Calculated properties

gas-phase dissociative ionization e⁻ + Hacnac → CH3NHC(CH3)CHCO + CH3⁺ + 2 e⁻, parent molecule: 4-methylamino-3-penten-2-one by B2GP-PLYP-D3(BJ)//ωB97X-D3(BJ) (remark: this method's mean absolute error is over its lab check's limit) => reaction threshold energy from thermochemistry at 0 K 13.34 eV
SiO2 on Si(001) under 1.5% biaxial tension, Si atom (bonded to 4 Si at 2.36 to 2.37 Å; 8.7 Å into the Si from the interface) in a stack by HSE06 ΔSCF (remark: atoms' shifts narrowly missed their lab check; one small model of the interface; the frozen core made Si's shifts 12% too large in test molecules) => ΔBE(Si 2p) vs. the mean in the Si interior -0.01 eV
(2×1)-reconstructed Ge(100) surface with each dimer capped by one OH and one H and all OH on the same side of the row, band of the Ge-O stretch of OH bonded to Ge (2 modes per cell) at the reacting site before the step O-H* + HfCl4 → O-HfCl3* + HCl, 1.3 nm² cell by r2SCAN+rVV10 => intensity-weighted band center in the harmonic approximation 654 cm-1, harmonic frequency with H replaced by D 641 cm-1
gaseous AlH3(N(CH3)3), 10 Pa in 100 Pa of N2 by unimolecular rate theory on ωB97M-V//PBE0-D3(BJ) (remark: this method missed its lab check on main-group rates) => upper bound on the total one-step unimolecular decomposition rate constant, as log10(k/s⁻¹), at 100 °C -1.3, upper bound on the total one-step unimolecular decomposition rate constant, as log10(k/s⁻¹), at 200 °C 2.3, upper bound on the total one-step unimolecular decomposition rate constant, as log10(k/s⁻¹), at 300 °C 4.2, upper bound on the total one-step unimolecular decomposition rate constant, as log10(k/s⁻¹), at 400 °C 5.3, temperature where the upper bound to the summed rate of one-step unimolecular decomposition pathways equals 0.01 s⁻¹ 85 °C
the 180° domain wall on (21-30) in wurtzite Zn0.583Mg0.417O, an IDB* with a kink every 2½ cells, whose step moves those kinks, one random arrangement of 216 sites by HSE06 on r2SCAN+rVV10 geometries (remark: not checked against measurements) => domain wall energy density 145 mJ/m²
the reaction CH3OH* → CH3O* + H* on Mo(110) precovered with 2.7 CH2CHCH2 per nm², 1.12 nm² cell by rev-vdW-DF2 (remark: this method missed its lab check on clean surfaces' barriers) => forward activation barrier from the adsorbed reactant 0.26 eV, E_TS − E(separately adsorbed products) 1.85 eV, change in apparent activation energy relative to the clean surface, both measured from the gas phase 0.22 eV
Ru [P63/mmc], in biaxial tension in (10-10), equal strains in the plane, free along its normal by RPBE (remark: past the first instability in r2SCAN) => mean in-plane true stress σ_∥ (biaxial ε = 6%) 27.8 GPa, mean in-plane true stress σ_∥ (biaxial ε = 8%) 33.1 GPa, mean in-plane true stress σ_∥ (biaxial ε = 10%) 36.9 GPa, mean in-plane true stress σ_∥ (biaxial ε = 12%) 39.0 GPa, mean in-plane true stress σ_∥ (biaxial ε = 13.2%) 39.5 GPa, mean in-plane true stress σ_∥ (biaxial ε = 14%) 39.3 GPa
HF/H3O⁺ pathway for Si–O cleavage of the SiO_xN_y model cluster SiF3-OSi(NH2)3 in water, 3 further explicit waters, etchant at 1 mol/L, its parts already together, associative path by LC-ωPBE-D3(BJ)/SMD//B3LYP-D4 (remark: this method missed its lab check) => effective activation Gibbs energy at 25 °C (maximum rise above the lowest preceding minimum, reactants included) 40.9 kJ mol⁻¹, lg(k/s⁻¹) per bond from Eyring theory at 25 °C and c(preassociated etchant) = 1 mol/L 5.6
monoclinic HfO2 (P21/c), clamped to the polar phase's (011) plane at +3% biaxial strain, in its own lowest orientation by r2SCAN+rVV10 => mass density 10.570 g/cc, effective polar-mode frequency 332 cm-1
amorphous InGaZnO4 quenched at 3 K/ps, O atom (bonded to 2 In and 2 Zn; 3.47 Å from the defect) at interstitial H (charge +1; as a hydroxyl; nearest metals Zn at 2.5 Å, Zn at 2.6 Å, In at 2.7 Å, Zn at 2.9 Å and Zn at 3.0 Å) by r2SCAN (remark: such values missed their lab check; a learned potential made the glass) => oxygen-17 quadrupolar coupling C_Q 2.66 MHz, η_Q 0.20
CHC(O)CHC(C)O(ads) → CC(O)CHC(C)O(ads) + H(ads) on the Rh(211) surface by rev-vdW-DF2 => transition-state C–H bond length for the bond being broken 1.53 Å, ν_imag of the transition state (magnitude, slab frozen) 721 cm-1, q_Bader(ads) at the TS -1.34 e, zero-point energy correction to the forward activation energy -0.15 eV
ZrF4 (amorphous), reaction ZrCl2* + F* + HCl(g) → ZrCl3* + HF(g) at a top Zr atom (originally bonded to 6 F), 1.39 nm² cell by RPBE//r2SCAN+rVV10 (remark: not checked against measurements; a state may be metastable; one site of one small amorphous model) => ΔE_rxn for the ligand-uptake step 1.15 eV
amorphous oxide of In and Ga in the atomic ratio 1:1, O atom (bonded to 3 In and 1 Ga; 3.38 Å from the defect) at interstitial H (charge -1; as H on metal; nearest metals Ga at 1.7 Å, In at 2.0 Å, In at 2.7 Å, Ga at 3.0 Å and In at 3.6 Å) by HSE06 on r2SCAN geometries (remark: such values missed their lab check; a learned potential made the glass; usually not the lowest form at this charge) => oxygen-17 quadrupolar coupling C_Q -1.03 MHz
Ta–ligand bond breaking in Ta(N(CH3)2)5* to form Ta(N(CH3)2)4* and N(CH3)2* on the Si-terminated TaSi2(10-12) slab by optB88-vdW//rev-vdW-DF2 (remark: the same calculation in rev-vdW-DF2 missed its lab check) => forward activation barrier from the adsorbed reactant 0.49 eV, energy of the activated complex relative to the reactant in the gas phase -0.70 eV
F (interstitial) at the MoSi2(110)∥SiC(111) coincidence interface (tetragonal MoSi2, Si-terminated 3C-SiC), one solute atom per 0.71 nm², matched at 4:9 surface cells, rotated by 0.1°, SiC strained by -2% and -2.3% by RPBE (remark: the same calculation in r2SCAN missed its lab check; an idealized interface, with no sites tried inside the SiC) => solute-induced change in the work of separation per solute atom in the Rice-Wang model, solute on the MoSi2 side after fracture (negative = embrittling) -1.93 eV
polar orthorhombic (Pca21) ZrO2 with Al on 6.25% of the cation sites and F on 3.12% of the anion sites, stress-free, one quasi-random Zr30Al2O62F2 cell by LDA (remark: not checked against measurements) => Hill-averaged bulk modulus 210 GPa, polycrystalline shear modulus in the Hill approximation 93 GPa
In2O3 in the amorphous state, O atom (bonded to 4 In; 3.49 Å from the defect) at an O vacancy (charge +2; the missing O was bonded to 3 In; nearest metals In at 2.2 Å, In at 2.4 Å, In at 2.6 Å, In at 3.2 Å and In at 3.6 Å) by r2SCAN (remark: such values missed their lab check; a learned potential made the glass) => oxygen-17 quadrupolar coupling C_Q 2.17 MHz, η_Q 0.79
surface reaction SiHCl3_ads → SiHCl2_ads + Cl_ads on CoSi2(110), Co/Si termination by optB88-vdW//rev-vdW-DF2 (remark: not checked against measurements) => reaction energy at infinite separation of the adsorbed species -0.76 eV
the gas-phase reaction Hf(NMe2)3(NEt2) → HfH(NMe2)3 + EtN=CHMe by CCSD(T)//PBE0-D3(BJ) (remark: not checked against measurements) => ΔrH(298 K) 175.7 kJ mol⁻¹
alpha-quartz silicon dioxide, As_Si-H_i associate, charge +1, spin 1/2, about C1 symmetry, nucleus: O with 1 H at 0.99 Å, 1 Si at 1.68 Å and 1 As at 2.20 Å, 2.2 Å from the atom with the most spin by DD-PBE0 on HSE06 geometries (remark: this charge is never the stable one) => ¹⁷O isotropic hyperfine coupling constant -186 MHz, ¹⁷O dipolar hyperfine coupling T (A∥ = a_iso + 2T) -31.4 MHz, C_Q(¹⁷O) 6.44 MHz, atomic spin population (Voronoi partitioning) 0.179 electrons
reaction Rh(cyclo[CCHCHCHCH])* → Rh* + cyclo[CCHCHCHCH]* on Si-terminated MnP-type RhSi(011) (axes b < a < c) by optB88-vdW//rev-vdW-DF2 (remark: this method puts whole depositions too far uphill) => reaction energy at infinite separation of the adsorbed species 1.08 eV
Si(111) with a single hydrogen atom chemisorbed on each first-layer silicon atom, etch step (*Si)3SiBr + HF(g) → (*Si)2SiBrF + *SiH (HF breaking the Si-Si back bond), 1.15 nm² cell by HSE06-D3(BJ)//r2SCAN+rVV10 (remark: not checked against measurements; other bonds change too) => reaction energy from separated reactants to product 0.05 eV
SiH2F adsorbate on NbSi2(10-12), Si-terminated by rev-vdW-DF2 => adsorbate net charge from Bader charge analysis -0.27 e, ΔWF on adsorption, 1.53 nm² per adsorbate -0.03 eV, largest harmonic frequency of the adsorbed species 2174 cm-1
CH4 adsorbed on Si-terminated C54-TiSi2(111) by r2SCAN+rVV10//rev-vdW-DF2 (remark: the same calculation in rev-vdW-DF2 missed its lab check) => adsorbate binding energy (negative = attractive) -0.13 eV